DFT results

crystal  symmetry  case  method  average nearest-neighbor distance [angstrom]  geometric slab thickness excluding atomic radii [angstrom]  smallest interatomic separation [angstrom]
Mo2GaB  P63/mmc  (11-20) surface, 4.6 Å film  r2SCAN  2.230  3.134  2.084